First-principles data

We ran linear response in r2SCAN on Ca4 Si7 Zn1 (No. 42) and found that its λ_ep is 0.99.